Simulation summary

- BaGe2As2 (space group P42mc), +1.5% shear strain between [001] and [100]: PET-OMAD-S (machine-learned potential) energy relative to the unstrained structure 0.496 meV/atom, shearing stress 0.415 GPa
- Co2RhNi2Al5 (space group Amm2), +1% biaxial strain in the (010) plane, other dimensions held: PBEsol energy relative to the unstrained structure 3.229 meV/atom, average in-plane stress (tensile positive) 4.300 GPa
- Ga5Al2P3Sb4 (space group R3m), +3% biaxial strain in the (0001) plane, other dimensions held: vdW-DF2 energy relative to the unstrained structure 15.56 meV/atom, average in-plane stress (tensile positive) 2.783 GPa
- CdHg3S4 (space group R3m), +2.4% uniaxial strain along [11-20], other dimensions held: GAM energy relative to the unstrained structure 2.785 meV/atom, σ (uniaxial, tension positive) 1.596 GPa
- In3AlAs2Sb2 (space group P-4m2), +2.4% uniaxial strain along [100]: BEEF-vdW energy relative to the unstrained structure 3.141 meV/atom, σ (uniaxial, tension positive) 1.365 GPa
- COS (space group R3m), +1% biaxial strain in the (10-10) plane: r2SCAN+rVV10 energy relative to the unstrained structure -0.040 meV/atom, average in-plane stress (tensile positive) 0.226 GPa
- Ba2InP2 (space group Cmc21), +1.5% biaxial strain in the (001) plane: SevenNet-0 (machine-learned potential) (remark: doubtful: it relaxed to a cell whose proportions differ from the given one's by over 8%) energy relative to the unstrained structure 2.149 meV/atom, average in-plane stress (tensile positive) 0.650 GPa
- PtPd2Tl (space group P4/mmm), +0.8% biaxial strain in the (001) plane: PET-OMAD-S (machine-learned potential) energy relative to the unstrained structure 0.905 meV/atom, average in-plane stress (tensile positive) 1.089 GPa
- Hg4SrAs2 (space group R-3m), -1.6% uniaxial strain along [11-20]: r²SCAN (remark: doubtful) energy relative to the unstrained structure 0.473 meV/atom
- Sb2RuFeO6 (space group Cm), -4.5% uniaxial strain along [100], other dimensions held: PBEsol (remark: doubtful) energy relative to the unstrained structure 12.71 meV/atom, σ (uniaxial, tension positive) -6.552 GPa
- MoIr (space group Pnma), -2% uniaxial strain along [001]: PET-OMAD-S (machine-learned potential) energy relative to the unstrained structure 6.972 meV/atom, σ (uniaxial, tension positive) -8.345 GPa
- Mo2ReS4Se2 (space group Cm), +1.5% biaxial strain in the (001) plane, other dimensions held: rev-vdW-DF2 energy relative to the unstrained structure 2.204 meV/atom, average in-plane stress (tensile positive) 1.316 GPa
- Mn2FeCoC4 (space group I-4), -3.6% uniaxial strain along [001], other dimensions held: HSE06 (remark: doubtful) energy relative to the unstrained structure 8.171 meV/atom, σ (uniaxial, tension positive) -7.001 GPa
- In2Al3AsP4 (space group R3m), +0.8% biaxial strain in the (0001) plane: MACE-MPA-0 (machine-learned potential) energy relative to the unstrained structure 1.517 meV/atom, average in-plane stress (tensile positive) 1.286 GPa
- In5Ga3P4As4 (space group Cm), +0.5% biaxial strain in the (010) plane: r²SCAN energy relative to the unstrained structure 0.516 meV/atom, average in-plane stress (tensile positive) 0.708 GPa
- Hg4SSeTe2 (space group I-4), +1.6% biaxial strain in the (100) plane: MACE-MPA-0 (machine-learned potential) energy relative to the unstrained structure 1.833 meV/atom, average in-plane stress (tensile positive) 0.556 GPa
- oxammite (C2H10N2O5), +1.6% biaxial strain in the (100) plane: r2SCAN+D3(BJ) energy relative to the unstrained structure 0.689 meV/atom, average in-plane stress (tensile positive) 0.869 GPa
- Hf3FeRh2 (space group P4/mmm), +2.4% biaxial strain in the (001) plane: PBEsol (remark: doubtful) energy relative to the unstrained structure 0.591 meV/atom
- PbSnTe2 (space group P4/mmm), -0.75% biaxial strain in the (001) plane: r²SCAN energy relative to the unstrained structure 1.599 meV/atom, average in-plane stress (tensile positive) -1.011 GPa
- spinel ZnGa2O4 (space group Fd-3m), +1.6% uniaxial strain along [001]: PBEsol energy relative to the unstrained structure 0.995 meV/atom, σ (uniaxial, tension positive) 2.303 GPa
- Hf3ZrNi4Ga2Sb2 (space group C2), +2.4% uniaxial strain along [001], other dimensions held: PBEsol energy relative to the unstrained structure 7.444 meV/atom, σ (uniaxial, tension positive) 5.723 GPa
- Sc2Bi2TeSe (space group P4mm), +2% biaxial strain in the (100) plane, other dimensions held: PET-OMAD-S (machine-learned potential) energy relative to the unstrained structure 8.327 meV/atom, average in-plane stress (tensile positive) 2.494 GPa
- ZnGaAsS (space group R3m), +1.6% biaxial strain in the (0001) plane: PBEsol energy relative to the unstrained structure 4.451 meV/atom, average in-plane stress (tensile positive) 2.408 GPa
- α-CsPbBr3, -1.5% uniaxial strain along [001]: PET-OMAD-S (machine-learned potential) energy relative to the unstrained structure 1.496 meV/atom, σ (uniaxial, tension positive) -0.811 GPa